Task: estimate the HSE06-D3(BJ)//r2SCAN+rVV10 with a ωB97M-V cluster correction result for the reaction Si(SiH3)4(g) → Si(SiH3)3* + SiH3* (dissociative adsorption) at the two atoms of one dimer (bare Si and bare Si) on (2×1)-reconstructed Si(001) slab with the remaining surface sites capped by Cl atoms (simulation cell of area 2.36 nm²) (remark: r2SCAN+rVV10 missed its lab check on barriers).
Answer: energy barrier relative to the adsorbed reactants 1.43 eV, ΔE‡ relative to separated reactants 0.12 eV, reverse activation energy 2.36 eV and largest energy rise from any state to any later state along the reaction coordinate 1.43 eV

Task: estimate the ωB97M-V//r2SCAN+rVV10 result for the etch step (*O)2SiF2 + HF(g) + H2O(g) → (*O)SiF3 + *OH + H2O(g) (HF breaking the Si-O back bond, with H2O as the proton's relay; once the site has reacted with 1 HF) on a-SiO2 with 4.1 OH/nm² (initial bond lengths at one Si site: Si–F 1.57 and 1.57 Å, Si–O 1.61 and 1.61 Å, cell area 1.45 nm²) (remark: r2SCAN+rVV10 missed its lab check on barriers; one patch of a glass that a learned potential made; one site of one small amorphous model; the surface is metastable, as it has a lower form).
Answer: activation barrier relative to the adsorbed state 0.87 eV, energy of the transition state relative to the isolated reactants -0.38 eV and reverse barrier from the adsorbed products 0.93 eV